DFT results

According to HSE06 hybrid DFT, the O3 Ru1 Ti1(001) surface (space group P2_1/m, No. 11) (thickness t = 13.4 Å) has an ionization potential of 6.19 eV.
At the r2SCAN+D3(BJ) level, a sheet of Sb2S3 (space group P21/c) (2 layers) shows an ionization potential of 5.91 eV.
According to WC, the (110) surface of RbAlO2 (space group I-42d) (7.9 Å film) has an ionization potential of 4.48 eV.
According to HSE06 hybrid DFT, the (010) surface of MoSi3C4 (space group Cm) (4.6 Å film) has an ionization potential of 4.97 eV.
According to DFT (PBEsol), the Cu1 F4 Pb1(100) surface (space group C2/m, No. 12) (thickness t = 11.7 Å) has an ionization potential of 6.47 eV.
At the DFT-LDA level, the Al2 Ge1 Mg1 N4(100) surface (space group I-42m, No. 121) (thickness t = 9.0 Å) shows an ionization potential of 6.21 eV.
At the r2SCAN+rVV10 level, a 2D sheet of ordered WSe0.5Te1.5 (space group Cm, No. 8) (layer count 4) (remark: doubtful) shows an ionization potential of 4.06 eV.
At the DFT (PBEsol) level, the Bi1 Ge1 Li1 Te3(11-20) surface (space group P3m1, No. 156) (thickness t = 4.3 Å) shows an ionization potential of 4.67 eV.
According to HSE12s, a 2D sheet of S1 Se5 Sn2 Zr1 (space group Cm, No. 8) (layer count 2) (remark: doubtful) has an ionization potential of 6.59 eV.
According to HSE06 hybrid DFT, the Al1 Cu1 Se1 Te1(010) surface (space group Cc, No. 9) (thickness t = 4.1 Å) has an ionization potential of 6.34 eV.
According to HSE06 hybrid DFT, the (11-20) surface of CsRb4I5 (space group R-3m) (5.2 Å film) has an ionization potential of 6.11 eV.
According to HSE03+SOC, the (100) surface of CuInS2 (space group Pnma) (12.8 Å film) has an ionization potential of 6.33 eV. Experimentally, CuInS2 (I-42d) has an ionisation energy of 5.05 eV.